## crystalline hafnium nitride/a-Al$_{2}$O$_{3}$
r2SCAN meta-GGA results
remark: a learned potential made the glass
work function of the separated electrode: 4.738 eV
unrelaxed interfacial separation energy per unit area: 1.106 J/m²

## Pm-3m PrMg(110) on R3m BaTiO3(11-20)
r2SCAN+rVV10 with HSE06 band edges results
remark: this method failed a lab check: a barrier's change between two metals on one substrate; 4f levels left out
electron Schottky barrier: 0.24 eV
hole Schottky barrier: 3.42 eV